Calculated properties

[PBEsol] hexagonal AsBeK (P-6m2, #187): conduction-band effective mass = 0.47 m_0
[optB88-vdW] monoclinic MgO3Si (C2/m, #12): conduction-band effective mass = 0.43 m_0
[r2SCAN] cubic Ca4Ga6O13 (I-43m, #217): conduction-band effective mass = 0.42 m_0
[vdW-DF3-opt2] rhombohedral HfO6PbSc2 (R3, #146): conduction-band effective mass = 1.07 m_0